Calculated properties

We ran PBEsol on Mn2CuAuIn8 (P422) (remark: not the ground state; doubtful: it includes the strain energy of another functional's geometry) and found that its energy of mixing ΔE_mix (reference states: MnCuIn4 and MnAuIn4, both in space group I422) is 2.673 meV per atom.